First-principles data

oxidation of the Si–C bond in Si(OSiH3)3-CH3 (a cluster model of a low-k organosilicate dielectric) by aqueous H2O2, microsolvated by 3 additional H2O, c(etchant) = 1 mol/L, oxidation in multiple steps by ωB97M-V/C-PCM//B3LYP-D4 (remark: this method missed its lab check; probably too high, as this functional overestimates saddles with a long O-O bond) → Gibbs energy of the second transition state relative to the separated reactants (C-O forms, Si-C breaks and O-O breaks, 25 °C) 179.5 kJ/mol
SiO2/GaN system (polar GaN orientations), Si atom (bonded to 3 O at 1.61 to 1.65 Å and 1 N at 1.74 Å; 2.2 Å from the defect's centre; 1.1 Å into the amorphous SiO2 from the interface at the N face (000-1) of GaN) at interstitial H (charge +1; 2.4 Å into the amorphous SiO2 from the interface at the N face (000-1) of GaN) in a stack by r²SCAN ΔSCF on HSE06 geometries (remark: atoms' shifts narrowly missed their lab check; one small model of the interface; the frozen core made Si's shifts 12% too large in test molecules) → Si 2p chemical shift relative to the same atom in the absence of the defect 1.40 eV
Mg substituting for Ga paired with O substituting for N at the 180° domain wall on (10-10) in wurtzite GaN, IDB* zigzag wall, q = 0, defect sites (0.333, 0.667, 0) and (0.333, 0.667, -0.5) in the paraelectric reference cell, 99 Å² of wall per defect, wall kept planar as it moves by LDA on r²SCAN+rVV10 geometries (remark: not checked against measurements) → activation energy of the single wall step that crosses the defect, taken in the easier direction 3.240 eV, migration barrier for the domain-wall step through the defect, harder direction 3.262 eV, maximum cumulative energy rise as the domain wall passes the defect, easier direction 3.528 eV, overall activation energy for the domain wall to cross the defect, harder direction 3.929 eV, E_b of the pristine domain wall (same wall area) 3.459 eV
cubic NTi (Fm-3m, cubic), Ti vacancy at the top of the slip by 1/2[1-10] on (110) by RPBE on r²SCAN geometries (remark: not checked against measurements) → E_seg at the site nearest the fault plane, negative for binding -0.132 eV
monoclinic O2Zr (P21/c, monoclinic), H_{i}-H_{i}, charge +1, spin 1/2, about C1 symmetry, nucleus: O with 4 Zr at 2.14 to 2.29 Å, 2.14 Å from the atom with the most spin by HSE06 (remark: this charge is never the stable one) → ¹⁷O hyperfine coupling (A_xx + A_yy + A_zz)/3 1.28 MHz, anisotropic ¹⁷O hyperfine coupling constant b (A∥ = a + 2b) -6.37 MHz, ¹⁷O NQCC -0.38 MHz, η_Q 0.75, Voronoi spin population of the atom 0.072 electrons, integrated p spin density inside the atomic PAW sphere 0.015 electrons
(001) rs-MgO/rs-BeO SL, 7 and 1 cation planes in turn, stress-free, space group Pmc21, pseudocubic axes a ≤ b by LDA (remark: the same calculation in PBEsol on the r2SCAN+rVV10 structure missed its lab check; functionals give different space groups) → aa component of the electronic dielectric tensor 3.12, high-frequency relative permittivity ε_∞ in the b direction 3.13, c-axis electronic dielectric constant 3.16
InGaZnO4 in a low-density amorphous state at 4.75 g/cm³, Zn atom (with a share of the trapped electrons; neighbours O at 1.91 Å; nearest metal Zn at 2.35 Å; 4.54 Å from the defect) at an O vacancy holding one H (charge -1; as H on metal; the missing O was bonded to 1 In, 2 Ga and 1 Zn; nearest metals Ga at 1.9 Å, Ga at 2.2 Å, In at 2.3 Å, Ga at 2.9 Å and Zn at 3.0 Å) by r2SCAN (remark: a learned potential made the glass; metals trap two of the electrons, and in HSE06 such forms are almost never as stable as charge +1) → additional s electron count in the atom's sphere compared with its defect-free value 0.21
Ti–Nb pair (neutral atoms, isolated), spin-polarized (unrestricted), lowest state found by scalar-relativistic r²SCAN → total spin squared ⟨S²⟩ at an interatomic distance of 0.6 Å 0.75, total spin squared ⟨S²⟩ at an interatomic distance of 0.7 Å 0.75, total spin squared ⟨S²⟩ at an interatomic distance of 0.8 Å 0.76, total spin squared ⟨S²⟩ at an interatomic distance of 0.9 Å 0.76, total spin squared ⟨S²⟩ at an interatomic distance of 1 Å 0.75, total spin squared ⟨S²⟩ at an interatomic distance of 1.1 Å 0.75
bare Cu(111), reaction AlMe2(OiPr) → C5H12AlO* + H* (by C-H scission; AlMe2(OiPr) = isopropoxodimethylaluminium) at a full inhibitor layer of acetylacetone (enol) (bound by Hacac → C5H7O2* + ½ H2; 2.7 per nm²), 1.48 nm² cell, gas at 10 Pa by transition-state theory on r²SCAN+rVV10 (remark: not checked against measurements; the inhibitors move aside, over an unknown barrier; with estimated vibrations) → base-10 logarithm of the Arrhenius A factor for reaction from the adsorbed precursor state in s⁻¹ at 250 °C 13.1, log10 of the rate constant from the adsorbed state in s⁻¹ at 250 °C -6.8
amorphous Al2O3 with 7.2 OH per nm², reaction Ru(tmm)(CO)3 → Ru(tmm)(CO)2* + CO (Ru(tmm)(CO)3 = tricarbonyl(trimethylenemethane)ruthenium) at a full inhibitor layer of acetylacetone (enol) (bound by Hacac + OH* → C5H7O2* + H2O; 3.6 per nm²), less one molecule per cell,, 1.11 nm² cell by HSE06-D3(BJ)//r²SCAN+rVV10 (remark: not checked against measurements; an unconfirmed saddle; one patch of a glass that a learned potential made; the slab has a lower form) → transition-state energy relative to the separated reactants 1.81 eV, reaction barrier from the adsorbed state 2.28 eV, transition-state energy difference between the inhibited and uninhibited surfaces (inhibited − uninhibited, each at its best site) 1.06 eV
bare β-Ga2O3(010), reaction Ga(OCH3)2* + CH3OH(g) → Ga(OCH3)3* + H* (on O) at a top Ga atom (originally bonded to 3 O), 1.37 nm² cell by rev-vdW-DF2//r²SCAN+rVV10 (remark: not checked against measurements; the surface is metastable, as it has a lower form) → reaction energy ΔE for taking up the ligand -1.22 eV
gas-phase dissociative electron attachment e⁻ + Ph → C6H4⁻ (SMILES c1ccccc#1) + H, parent molecule: phenyl radical by ωB97M-V//ωB97X-D3(BJ) (remark: not checked against measurements) → thermochemical reaction threshold ΔE(0 K) 2.91 eV
surface decomposition of N(CH3)2* to CH3NCH2* + H* on the Si termination of TiSi2(111) in the C54 phase by RPBE//rev-vdW-DF2 (remark: not checked against measurements) → reaction energy relative to isolated adsorbed species, without coadsorbate interactions 0.31 eV
aqueous cleavage of the Ge-H bond of GeH(GeH3)2-H (a cluster model of germanium) by HO2⁻ (keeping its O-O bond), adduct-free direct pathway, 1 M etchant, 3 added explicit waters by r²SCAN-D4/SMD//B3LYP-D4 (remark: this method missed its lab check) → Gibbs free energy of association of the separated reactants into the reactant complex at 25 °C 17.4 kJ/mol, relative Gibbs free energy of the TS for Ge–O formation, Ge–H cleavage and H transfer at 25 °C (separated reactants = 0) 105.7 kJ/mol, Gibbs free energy of the product complex relative to the separated reactants at 25 °C 14.8 kJ/mol
Zn-doped tetragonal (P42/nmc) Hf0.5Zr0.5O2 with Zn on 3.12% of cation sites and compensating vacancies on 1.56% of O sites, coherent with the (001) plane of the polar phase at 0% biaxial strain, in its own most stable orientation, one SQS supercell (Zr16Hf15ZnO63) by LDA (remark: not checked against measurements) → shortest pseudocubic lattice parameter 4.995 Å, intermediate pseudocubic lattice constant 5.014 Å, pseudocubic long-axis length 5.190 Å
first intermediate in the aqueous cleavage of the Si-Si bond of Si(SiH3)(OH)2-SiH3 (a cluster model of silicon) by water (helped by F⁻), 3 further explicit waters, etchant at 1 mol/L, associative path; at this point: adduct by B3LYP-D4/C-PCM → r(Si–Si_leaving) 2.370 Å
cyclo[C(C(CH3)2)CHCHC(CH3)(O)CHCH]* + O* → cyclo[C(C(CH2)(CH3))CHCHC(CH3)(O)CHCH]* + OH* on Ru(10-11) by harmonic transition-state theory on RPBE//rev-vdW-DF2 → log10 of the forward rate coefficient in s⁻¹ per surface site at 200 °C, for unit coverages of the reactants 0.3, log10 of the forward rate coefficient in s⁻¹ per surface site at 300 °C, for unit coverages of the reactants 2.6, log10 of the forward rate coefficient in s⁻¹ per surface site at 400 °C, for unit coverages of the reactants 4.2, base-10 logarithm of the per-site reverse rate constant in s⁻¹ at 300 °C and unit coverages 4.1
Mo on Hf's site in free-standing monolayer 1T-HfS2 by dielectric-dependent range-separated hybrid r²SCAN (remark: such values missed their lab check) → (−/0) acceptor level above the valence band 1.37 eV, (−/0) acceptor level below the conduction band 1.68 eV, absolute (0/-1) transition level (vacuum level = 0) -6.12 eV
cyclo-CCCH2CH2CCHCHCH2 adsorbed on Rh(211) by RPBE//rev-vdW-DF2 (remark: the same calculation in rev-vdW-DF2 missed its lab check) → E_f (vs. CH4(g), H2(g)) 10.26 eV
β-phase Si3N4(0001) with surface group densities of 6.0 nm⁻² (NH2) and 6.0 nm⁻² (NH), reaction N-H* + N-SiH3* → (N)2SiH2* + H2 (later ligand exchange; following N-H* + SiH3(NiPr2) → N-SiH3* + HNiPr2; the grafted Si is bonded to one NH of the surface), cell cross-section 1.50 nm² parallel to the surface by transition-state theory on r²SCAN+rVV10 (remark: this method missed its lab check on barriers) → log10 of the rate constant in s⁻¹ at 100 °C -16.5, log10 of the rate constant in s⁻¹ at 200 °C -10.6, log10 of the rate constant in s⁻¹ at 300 °C -6.8, log10 of the rate constant in s⁻¹ at 400 °C -4.1
gas-phase reaction MoH2Cp2 + Si(OH)(OSiH3)3 → MoHCp2(OH) + SiH(OSiH3)3, second reactant: a molecular model of a lone silanol; surface modeled: silica by transition-state theory with Eckart tunneling on PBE0-D3(BJ)//ωB97X-D3(BJ) (remark: not checked against measurements) → log10 of the high-pressure-limit rate constant (cm³ molecule⁻¹ s⁻¹) at 100 °C -42.7, log10 of the high-pressure-limit rate constant (cm³ molecule⁻¹ s⁻¹) at 200 °C -37.4, log10 of the high-pressure-limit rate constant (cm³ molecule⁻¹ s⁻¹) at 300 °C -33.9, log10 of the high-pressure-limit rate constant (cm³ molecule⁻¹ s⁻¹) at 400 °C -31.4
homogeneous gas reaction in which SiH2I2 and SiH3N(CH3)2 swap ligands to yield SiHI2N(CH3)2 and SiH4 by PW6B95-D3(BJ)//ωB97X-D3(BJ) (remark: not checked against measurements; part of the path wasn't followed, so the barrier may be higher) → activation enthalpy ΔH‡ at 298 K for the singlet pathway from isolated reactants 62.5 kJ/mol
amorphous TiO2 surface with an OH density of 4.1 nm⁻², reaction O-H* + HfCl4 → O-HfCl3* + HCl at a full inhibitor layer of ethanol (bound by EtOH + OH* → C2H5O* + H2O; 4.1 per nm²), less one molecule per cell,, cell footprint 1.46 nm² by optB88-vdW//r²SCAN+rVV10 (remark: not checked against measurements; from a constrained structure, not a true saddle; one patch of a glass that a learned potential made; the products lie above the transition state) → transition-state energy relative to the separated reactants -1.21 eV, transition-state energy difference between the inhibited and uninhibited surfaces (inhibited − uninhibited, each at its best site) 0.17 eV
Pd at the coincidence interface of Cu(111) with Ti-terminated TiN(111), substituting on the most open Cu site, one solute atom per 0.66 nm², matched at 4:3 surface cells, rotated by 30°, TiN strained by -2.4% and -2.4% by r2SCAN (remark: not checked against measurements; an idealized interface, with no sites tried inside the TiN) → segregation energy relative to a substitutional site in bulk Cu (negative = favorable segregation) -0.26 eV